{"compound": "Ca₃Pd₄Bi₂(0 0 1)", "space_group": "C2/m", "system": "8.9 Å slab", "method": "PET-OMat-S (machine-learned potential)", "E_surf [J/m^2]": 0.7}
{"compound": "LiCrGe2O6", "space_group": "C2/c", "system": "(001) surface, 5.1 Å film", "method": "HISS", "theoretical band gap [eV]": 4.1}
{"compound": "Ta4WMo3", "space_group": "Pmmm", "system": "neutral Ta vacancy (next to 4 Mo and 4 W), 32-atom cell, from the pure elements", "method": "GGA-PBEsol", "energy of formation [eV]": 5.0}
{"compound": "Cu₁₁Al(101̄0)", "space_group": "P6̄2m", "system": "7.6 Å slab", "method": "BEEF-vdW", "workfunction [eV]": 4.6}